DFT results

| compound | symmetry | system | method | remark | result |
|---|---|---|---|---|---|
| BaSr3Mg2Sb4 | Cm | - | MACE-MPA-0 (machine-learned potential) | - | lowest ω_opt(Γ) (< 0 if imaginary) 51.27 cm-1 |
| β-SrHN | - | - | r²SCAN | - | lowest ω_opt(Γ) (< 0 if imaginary) 84.64 cm-1; mean high-frequency relative permittivity 4.275; n_avg (long-wavelength limit, mean over directions) 2.068 |
| monoclinic Zn3MgTeSe3 | #6 | - | PET-MAD-S 1.6 (machine-learned potential) | - | lowest ω_opt(Γ) (< 0 if imaginary) 54.04 cm-1 |
| AlBN2 | Pmc21 | at 2 GPa | r²SCAN | - | lowest ω_opt(Γ) (< 0 if imaginary) 264.6 cm-1; Tr(κ_L)/3 at 300 K 67.80 W m-1 K-1; mean phonon thermal conductivity κ_ph at 300 K, excluding phonon-isotope scattering 69.01 W m-1 K-1 |
| orthorhombic Pt5V | #65 | lattice fixed to that of TiPt5 | PBEsol | - | lowest ω_opt(Γ) (< 0 if imaginary) 92.41 cm-1 |
| tetragonal ZnCdBe2Te4 | #82 | - | r²SCAN | - | lowest ω_opt(Γ) (< 0 if imaginary) 58.56 cm-1; Tr(κ_L)/3 at 300 K 8.543 W m-1 K-1; phonon thermal conductivity κ_ph in the plane normal to c at 300 K 8.957 W m-1 K-1; c-axis phonon thermal conductivity κ_ph at T = 300 K 7.716 W m-1 K-1; mean phonon thermal conductivity κ_ph at 300 K, excluding phonon-isotope scattering 8.875 W m-1 K-1 |
| rhombohedral AlAuF6 | #148 | lattice fixed to that of CuAlF6 | PBEsol | doubtful: a missing or small moment may come from starting with too little spin, or none | lowest ω_opt(Γ) (< 0 if imaginary) -193.7 cm-1 |
| CdI2-type PdTe2 | - | under uniaxial strain of +2% in the [11-20] direction, other dimensions fixed | rev-vdW-DF2 | - | lowest ω_opt(Γ) (< 0 if imaginary) 73.99 cm-1 |
| tetragonal GaLa2Si2 | #127 | - | PET-OMat-S (machine-learned potential) | - | lowest ω_opt(Γ) (< 0 if imaginary) 59.16 cm-1 |
| rhombohedral Al4InP3As2 | #160 | 1.5 GPa | PBEsol | - | lowest ω_opt(Γ) (< 0 if imaginary) 45.67 cm-1; mean high-frequency relative permittivity 9.198; n_avg (long-wavelength limit, mean over directions) 3.033; birefringence (n_e − n_o) 0.020 |
| rhombohedral CaRaSe2 | #166 | - | r²SCAN | - | lowest ω_opt(Γ) (< 0 if imaginary) 80.64 cm-1; mean high-frequency relative permittivity 4.968; n_avg (long-wavelength limit, mean over directions) 2.229; birefringence (n_e − n_o) 0.031 |
| MoOBr2I2 | C2/m | +1.5% biaxial strain in the (001) plane, other dimensions held | rVV10 | - | lowest ω_opt(Γ) (< 0 if imaginary) -139.7 cm-1 |
| arsenopyrite-type FeSbS | - | - | r²SCAN | - | lowest ω_opt(Γ) (< 0 if imaginary) 109.6 cm-1; Tr(κ_L)/3 at 300 K 16.49 W m-1 K-1; mean phonon thermal conductivity κ_ph at 300 K, excluding phonon-isotope scattering 16.73 W m-1 K-1 |
| monoclinic Ag5Ba2AsSe5S | #8 | - | r²SCAN | - | lowest ω_opt(Γ) (< 0 if imaginary) -156.6 cm-1 |
| rhombohedral Ga3In2P4Sb | #160 | +1.6% (0001) biaxial strain | r²SCAN | - | lowest ω_opt(Γ) (< 0 if imaginary) 40.02 cm-1 |
| Ba3SrGa4Si4 | P-6m2 | -0.75% uniaxial strain along [0001] | PET-MAD-S 1.6 (machine-learned potential) | - | lowest ω_opt(Γ) (< 0 if imaginary) -36.94 cm-1 |